DFT results

Within a collision-limit estimate on ωB97M-V//PBE0-D3(BJ), the gas-phase reaction SiH3(NH2) → SiH3 + NH2 (remark: not checked against measurements) is found to have an upper-bound log10 k(p→∞) at 200 °C, with k in s⁻¹ of -30.0, an upper-bound log10 k(p→∞) at 300 °C, with k in s⁻¹ of -21.7 and an upper-bound log10 k(p→∞) at 400 °C, with k in s⁻¹ of -15.9.

Within a collision-limit estimate on r2SCAN-D4//PBE0-D3(BJ), the gas-phase reaction Hf(OMe)3(SH) → Hf(OMe)3 + SH (remark: not checked against measurements) is found to have an upper-bound log10 k(p→∞) at 200 °C, with k in s⁻¹ of -23.8, an upper-bound log10 k(p→∞) at 300 °C, with k in s⁻¹ of -16.3 and an upper-bound log10 k(p→∞) at 400 °C, with k in s⁻¹ of -11.0.

the gas-phase reaction Ga(iPr)3 → Ga(iPr)2 + iPr was studied in a collision-limit estimate on CCSD(T)//PBE0-D3(BJ) (remark: not checked against measurements), where its upper-bound log10 k(p→∞) at 200 °C, with k in s⁻¹ equals -10.2, its upper-bound log10 k(p→∞) at 300 °C, with k in s⁻¹ equals -4.8 and its upper-bound log10 k(p→∞) at 400 °C, with k in s⁻¹ equals -1.0.

the gas-phase reaction [InMe2F]2 → 2 InMe2F was studied in a collision-limit estimate on ωB97M(2)//PBE0-D3(BJ) (remark: not checked against measurements), where its upper-bound log10 k(p→∞) at 200 °C, with k in s⁻¹ equals -2.6, its upper-bound log10 k(p→∞) at 300 °C, with k in s⁻¹ equals 1.1 and its upper-bound log10 k(p→∞) at 400 °C, with k in s⁻¹ equals 3.7.

the gas-phase reaction [AlMe2(NEt2)]2 → 2 AlMe2(NEt2) was studied in a collision-limit estimate on CCSD(T)//PBE0-D3(BJ) (remark: not checked against measurements), where its upper-bound log10 k(p→∞) at 200 °C, with k in s⁻¹ equals -3.2, its upper-bound log10 k(p→∞) at 300 °C, with k in s⁻¹ equals 0.9 and its upper-bound log10 k(p→∞) at 400 °C, with k in s⁻¹ equals 3.8.

Within a collision-limit estimate on r2SCAN-D4//PBE0-D3(BJ), the gas-phase reaction Ru(C2Me2)(CO)4 → Ru(C2Me2)(CO)3 + CO (C2Me2: 2-butyne) (remark: not checked against measurements) is found to have an upper-bound log10 k(p→∞) at 200 °C, with k in s⁻¹ of 7.8, an upper-bound log10 k(p→∞) at 300 °C, with k in s⁻¹ of 9.6 and an upper-bound log10 k(p→∞) at 400 °C, with k in s⁻¹ of 10.8.

Within a collision-limit estimate on ωB97M(2)//PBE0-D3(BJ), the gas-phase reaction Zn(CH2tBu)Cl → ZnCl + CH2tBu (remark: not checked against measurements) is found to have an upper-bound log10 k(p→∞) at 200 °C, with k in s⁻¹ of -15.0, an upper-bound log10 k(p→∞) at 300 °C, with k in s⁻¹ of -9.0 and an upper-bound log10 k(p→∞) at 400 °C, with k in s⁻¹ of -4.7.

Within a collision-limit estimate on PBE0-D3(BJ), the gas-phase reaction Mg(NEtMe)2 → Mg(NEtMe) + NEtMe (remark: not checked against measurements) is found to have an upper-bound log10 k(p→∞) at 200 °C, with k in s⁻¹ of -10.1, an upper-bound log10 k(p→∞) at 300 °C, with k in s⁻¹ of -4.9 and an upper-bound log10 k(p→∞) at 400 °C, with k in s⁻¹ of -1.2.